Computed values

[SevenNet-0 (machine-learned potential)] Y2ZnGeO6 [No. 146]: volume = 11.9 Å³ per atom
[optB86b-vdW+SOC] Ba2HfFeO6 [Fm-3m]: net magnetic moment = 0.20 μB per atom
[GGA-PBEsol] YInSc2Al2N6 [No. 8]: volume = 11.0 Å³ per atom
[optB86b-vdW] MgOsO4 [No. 13] (remark: doubtful: it includes the strain energy of another functional's geometry): formation energy = -1.72 eV per atom
[PBEsol+D3(BJ)] phosphorus trifluoride [No. 40], 1 GPa: calculated smallest direct gap = 5.505 eV
[GGA-PBEsol] Ta5ZrCN2 [No. 156]: formation energy = -0.93 eV per atom
[GGA-PBEsol] Pd3Sn [No. 59], lattice fixed to that of Ag3Sn: mean distance to the nearest neighbour = 2.883 Å, mean distance from the Pd site to its 12 nearest neighbours = 2.953 Å
[r²SCAN] AgHI2 [No. 140]: calculated smallest direct gap = 1.639 eV
[MACE-MPA-0 (machine-learned potential)] CuTiP2 [No. 129]: shear modulus (Hill average) = 63.48 GPa, Young's modulus (Hill average) = 164.8 GPa, elastic constant C11 = 181.7 GPa, elastic constant C12 = 113.5 GPa, elastic constant C13 = 94.30 GPa, elastic constant C33 = 264.4 GPa
[LDA] CaY2Te3 [No. 164]: formation energy = -1.52 eV per atom
[r²SCAN] Sr4PbTe3Se2 [No. 8]: density = 5.277 g/cm³, mean distance to the nearest neighbour = 3.181 Å, lattice constant a = 14.55 Å, lattice constant b = 6.515 Å, lattice constant c = 10.30 Å, β of the conventional cell = 134.9 °
[r²SCAN] NiSn [No. 194], lattice fixed to that of IrSn (remark: doubtful): mean Fermi velocity = 6.168 10⁵ m/s
[HSE06+D3] H4NBr phase III, +1.5% [100] uniaxial strain: lowest optical phonon at the zone centre (negative if imaginary) = 72.85 cm⁻¹
[WC] MoGa3 [Pm-3m]: density of states within about 0.2 eV of the Fermi level = 0.717 states/eV per atom, mean Fermi velocity = 4.646 10⁵ m/s, spin polarisation near the Fermi level = 6.95 %, largest spin moment on one atom = 0.855 μB
[PBEsol+D3(BJ)] CuSnBi [No. 216]: formation energy = 0.06 eV per atom
[r2SCAN-L] CaAgBi [No. 216]: volume = 28.0 Å³ per atom